Simulation summary

Crystal	Space group	Case	Functional	Result
Sr2FeWO6 (strontium iron tungstate)	Fm-3m, no. 225	in the ferromagnetic phase	PBEsol	calculated density 7.221 g/cm3; average nearest-neighbor distance 2.099 Å
BiGe2SbSe6	Cm, no. 8	-	PBEsol	calculated density 6.598 g/cm3; average nearest-neighbor distance 2.760 Å; length of lattice vector a 21.84 Å; unit-cell parameter b 3.919 Å; lattice constant c 5.584 Å; lattice parameter β (conventional cell) 90.19 degrees
I2SeSr2	P-3m1, no. 164	-	r2SCAN+D3(BJ)	calculated density 4.342 g/cm3; average nearest-neighbor distance 3.201 Å; length of lattice vector a 4.563 Å; lattice constant c 10.77 Å; average distance from the Se site to its 6 nearest neighbors 3.169 Å
S6TiZr2	P-31m, no. 162	P-31m atomic arrangement with 33% mixed pairs	r2SCAN+rVV10	calculated density 3.603 g/cm3; average nearest-neighbor distance 2.508 Å; length of lattice vector a 6.224 Å; lattice constant c 11.61 Å
GeIr2Ti	Fm-3m, no. 225	-	r2SCAN	calculated density 14.24 g/cm3; average nearest-neighbor distance 2.674 Å; length of lattice vector a 6.176 Å; average distance from the Ti site to its 8 nearest neighbors 2.674 Å
IrCo3Ag	R3m	-	PBEsol	calculated density 12.56 g/cm3; average nearest-neighbor distance 2.499 Å; length of lattice vector a 2.626 Å; lattice constant c 31.69 Å; average distance from the Ag site to its 12 nearest neighbors 2.677 Å
Be4HgSe2Te3	R3m, no. 160	-	HSE06	calculated density 5.748 g/cm3; average nearest-neighbor distance 2.391 Å; length of lattice vector a 3.958 Å; lattice constant c 49.65 Å; average distance from the Be site to its 4 nearest neighbors 2.395 Å
CaO12Zn7	Im-3, no. 204	+2% (001) biaxial strain	r2SCAN	calculated density 5.484 g/cm3; average nearest-neighbor distance 1.952 Å; minimum first-shell coordination distance d_min of Zn 1.893 Å; first-shell Zn bond distance (max.) 2.036 Å; strain along the (001) plane normal -2.197 %
Ag3Se4Zr	Pc, no. 7	-	PBEsol	calculated density 5.978 g/cm3; average nearest-neighbor distance 2.522 Å; length of lattice vector a 7.267 Å; unit-cell parameter b 8.306 Å; lattice constant c 7.048 Å; lattice parameter β (conventional cell) 107.4 degrees
Li3NbO4 (lithium orthoniobate)	I-42m, no. 121	-	PBEsol	calculated density 3.261 g/cm3; average nearest-neighbor distance 1.899 Å; length of lattice vector a 4.507 Å; lattice constant c 8.910 Å; average distance from the Nb site to its 4 nearest neighbors 1.853 Å
Al4Fe2IrRh	P4/mmm, no. 123	-	PBEsol	calculated density 8.610 g/cm3; average nearest-neighbor distance 2.524 Å; length of lattice vector a 4.125 Å; lattice constant c 5.833 Å; average distance from the Al site to its 8 nearest neighbors 2.526 Å
SeSn2Te	Pmn2_1, no. 31	-	r2SCAN+rVV10	calculated density 6.176 g/cm3; average nearest-neighbor distance 2.848 Å; length of lattice vector a 4.269 Å; unit-cell parameter b 11.83 Å; lattice constant c 4.726 Å; average distance from the Sn site to its 3 nearest neighbors 2.872 Å
BGaSb2	Aem2, no. 39	-	r2SCAN+rVV10	calculated density 6.300 g/cm3; average nearest-neighbor distance 2.368 Å; length of lattice vector a 9.843 Å; unit-cell parameter b 5.384 Å; lattice constant c 6.447 Å; average first-shell bond length around the Sb site 2.291 Å
CH4N2Se	P4/nmm, no. 129	-	r2SCAN+D3(BJ)	calculated density 2.173 g/cm3; average nearest-neighbor distance 1.162 Å; length of lattice vector a 5.496 Å; lattice constant c 6.225 Å; average first-shell bond length around the Se site 1.756 Å
C12H10Cl2CdN2O4	P-1, no. 2	-	r2SCAN+D3(BJ)	calculated density 2.116 g/cm3; average nearest-neighbor distance 1.269 Å; length of lattice vector a 3.706 Å; unit-cell parameter b 6.527 Å; lattice constant c 14.22 Å; average distance from the Cd site to its 6 nearest neighbors 2.539 Å
Cu2P3SbSn2	C2, no. 5	-	r2SCAN	calculated density 5.261 g/cm3; average nearest-neighbor distance 2.367 Å; length of lattice vector a 12.64 Å; unit-cell parameter b 5.660 Å; lattice constant c 5.624 Å; lattice parameter β (conventional cell) 114.7 degrees